First-principles data

crystal & space group & case & theory & result & observed \\
\hline
infinite-layer SrCuO2 & P4/mmm & - & r2SCAN+U+rVV10 & shear modulus 77 GPa; Young's modulus 193 GPa & - \\
V3Fe5Zn2 & Cm & - & r2SCAN & volume 13 Å³ per atom & - \\
Cr(BF4)F2 & P2/c & - & r2SCAN+U & density 3.50 g/cm³; energy above competing phases 35 meV/atom & - \\
CuAl2-type dichromium boride(1 0 3) surface & - & spin-restricted & r2SCAN & work function 4.5 eV & Cr2B (phase not stated): work function 2.58 eV (298 K) \\
MgInSiN3 & P42nm & - & r2SCAN & volume 13 Å³ per atom & - \\
bismuth antimonide (BiSb) & C2/m & - & r2SCAN+rVV10 & bulk modulus 27 GPa & - \\
LiCu3Al4Te8 & P-4 & - & r2SCAN & net moment 0.0 μB per atom & - \\
HgGeBr3 & P-1 & spin-restricted & r2SCAN+rVV10 & density 5.51 g/cm³; cohesive energy 2.37 eV/atom & - \\